DFT results

Al₂NAs (P3m1, No. 156), at a pressure of 2 GPa / DFT (r2SCAN) / calculated energy gap 0.00 eV
CuAu-ordered AlGaN2 (P-4m2) / PBE+D3(BJ) / calculated energy gap 2.79 eV
Zn3S2Se (P3m1) / GW (G0W0 from LDA) / calculated energy gap 2.35 eV
TaNbO₅ (P2/m, No. 10), biaxially strained by +1% in the (100) plane, cell otherwise fixed / DFT-LDA / calculated energy gap 1.55 eV